chalcopyrite zinc silicon phosphide(110) (space group I-42d) (d_slab = 9.5 Å) was studied in DFT-PBEsol, where its computed band-gap energy equals 0.86 eV. When bulk ZnSiP2 (chalcopyrite, I-42d) is measured, the band gap is 2.07 eV. Within PET-OMat-S+D3(BJ) (machine-learned potential), neutral V_Mg in MgTe3Zn2 (space group Imm2) (30-atom supercell, elemental reference states) is found to have a ΔE_f of 3.13 eV. A two-dimensional (2D) nanosheet of CdI2-type hafnium disulfide (layer count 3) was studied in PBE+D3(BJ), where its valence band maximum below the vacuum level equals 6.32 eV. Si_Al (site 2 of 4) in AlIr (space group P3m1) (biaxial ε_∥ = -3% on (0001), doping level 1/16) was studied in TPSS, where its density of states within about 0.4 eV of the Fermi energy equals 0.541 states/eV per atom. Neutral V_Y in fergusonite yttrium niobate (24-atom supercell, elemental reference states) was studied in DFT (r2SCAN), where its ΔE_f equals 15.94 eV. A neutral Ga vacancy in In5GaAs5Sb (space group P3m1) (48-atom cell) was studied in DFT-PBEsol (remark: doubtful), where its total spin magnetic moment of the cell equals 1 μB. Cd3Te4Zn (space group P-43m) was studied in DFT (LDA), where its enthalpy of formation equals -0.22 eV/atom. AlInSb2 (space group I-42d) was studied in PET-OMAD-S (machine-learned potential), where its enthalpy of formation equals -0.09 eV/atom.